Simulation summary

At the MACE-MPA-0 (machine-learned potential) level, Ti2GeSi (P4/mmm) (remark: without LO-TO splitting) shows a highest zone-center phonon frequency of 340 cm⁻¹.
According to DFT (PBEsol), zircon-type ScPO4 (uniaxial [110] strain of +1.5%) (remark: without LO-TO splitting) has a highest zone-center phonon frequency of 1052 cm⁻¹.